DFT results

Task: estimate the r2SCAN meta-GGA result for La2O in P-3m1.
Answer: total magnetic moment per atom 0.00 μ_B/atom

Q: What does HSE06 hybrid DFT give for ordered HgTe0.25Se0.75 in I-42m?
A: The computed band gap is 0.00 eV.

Q: What does r2SCAN meta-GGA give for HgP2 in P63/mmc?
A: The electron density-of-states effective mass is 0.92 m_e, the m*_DOS,h is 0.38 m_e, the average hole effective mass (r2SCAN) is 0.24 m_e, the smallest splitting between the lowest and next conduction bands near the conduction band minimum is 0.06 eV, the m*e along the lightest axis is 0.21 m_e and the heaviest principal electron mass is 0.26 m_e.

Q: What does r2SCAN meta-GGA give for Ca3GeN3 in R-3?
A: The total magnetic moment per atom is 0.00 μ_B/atom.

Task: estimate the r2SCAN meta-GGA result for La3SnO2(103) in I4/mmm (remark: perhaps lowered by a distortion).
Answer: surface energy per unit area 0.88 J m-2

Task: estimate the a fit to the RPA's screening (on r²SCAN's bands) result for AgAlGeSe4 in I-4.
Answer: range-separation parameter μ 1.19 Å⁻¹

Q: What does TASK give for Y4Ga2O in I4/mmm?
A: The computed band gap is 0.00 eV.

Q: What does r2SCAN meta-GGA give for the (-111) surface of NaTbSi2O6 in P-1?
A: The surface energy per unit area is 1.27 J m-2.

Task: estimate the r²SCAN+rVV10, without spin-orbit coupling, averaged at 300 K, over all directions result for Ba3Sc2O6 in I4/mmm.
Answer: average hole effective mass 1.61 m_e

Task: estimate the r2SCAN meta-GGA result for Ba24Sc23SbO60 in Pm.
Answer: total magnetic moment per atom 0.00 μ_B/atom

Task: estimate the r2SCAN meta-GGA result for the (11-1) surface of Pd3PtBi4 in Cm.
Answer: surface energy per unit area 0.58 J m-2

Task: estimate the r²SCAN+rVV10 result for the (10-2) surface of SiC6As2H18Cl4 in P21/c.
Answer: surface energy per unit area 0.12 J m-2

Q: What does r2SCAN meta-GGA give for Hf3Os(112) in Immm?
A: The work function is 4.22 eV.

Q: What does r2SCAN meta-GGA give for CrRh18Zn10B8 in P4/mbm?
A: The shear modulus of elasticity is 83 GPa and the tensile modulus is 220 GPa.

Q: What does HSE06 hybrid DFT give for Mn3Ge5Br16 in C2/m?
A: The volume is 32.9 Å3/atom.

Task: estimate the HSE06 hybrid DFT result for SrCa(CO3)2 in Pmc21.
Answer: computed minimum direct band gap 6.89 eV

Q: What does HSEsol give for Mg12Cd4Te15S in R3m?
A: The total magnetic moment per atom is 0.00 μ_B/atom.

Task: estimate the vdW-DF3-opt2 result for PbS (lead sulphide) in Cmcm.
Answer: heat of formation -0.56 eV per atom
Measurements on PbS (Fm-3m) find a formation enthalpy of -100.4 kJ/mol (298 K).

Task: estimate the r²SCAN+rVV10 result for pyrochlore lanthanum zirconate(111).
Answer: surface energy per unit area 1.28 J m-2

Q: What does r2SCAN meta-GGA give for DyHf4O2N4 in Cmcm (remark: 4f moments left out)?
A: The total magnetic moment per atom is 0.00 μ_B/atom.

Q: What does r2SCAN meta-GGA give for Nb2As4O15 in P21?
A: The heat of formation is -1.74 eV per atom.

Task: estimate the r2SCAN meta-GGA result for Sr2YbTaO6 in P21/c (remark: the magnetic order is undecided).
Answer: total magnetic moment per atom 0.00 μ_B/atom

Q: What does RPBE give for HgZnSeS(11-20) in R3m?
A: The hydrogen adsorption energy calculated with the RPBE functional is 0.61 eV.

Q: What does r2SCAN meta-GGA give for Ga at infinite dilution in MgZr5N6 in C2/m?
A: The dilute heat of solution of Ga is 1.57 eV, the E_sol(Ga) at the solubility limit is 1.85 eV and the change in supercell volume due to one Ga atom is -3.5 Å^3.

Q: What does r2SCAN meta-GGA give for CaReB4 in Cmmm?
A: The total magnetic moment per atom is 0.00 μ_B/atom.

Q: What does r²SCAN+rVV10 give for SrYPd2 in P4/mmm?
A: The volume is 23.1 Å3/atom.

Q: What does the study of a defect (r²SCAN+rVV10, against HSE06's band edges) give for the zinc interstitial (Zn_i) in AgGaTeSe in I212121?
A: The defect formation energy at mid-gap under the most favorable growth conditions is 2.27 eV and the interstitial formation energy at mid-gap (elemental reference) is 1.09 eV.

Task: estimate the r²SCAN+rVV10 result for Mg4CoIn7Sn4As16 in I-4.
Answer: bulk elastic modulus 58 GPa

Q: What does r2SCAN meta-GGA give for CoRu3 in P-6m2?
A: The mean formation energy of a set of vacancies is 2.39 eV.

Q: What does r2SCAN meta-GGA give for La4YIrSb2 in Pnma (spin polarisation off)?
A: The volume is 30.5 Å3/atom.

Q: What does r2SCAN meta-GGA give for MoB3 (molybdenum triboride) in R-3m?
A: The shear modulus of elasticity is 234 GPa and the tensile modulus is 550 GPa.

Task: estimate the DFT (PBEsol) result for Nb11Ga4 in P2/m.
Answer: total magnetic moment per atom 0.00 μ_B/atom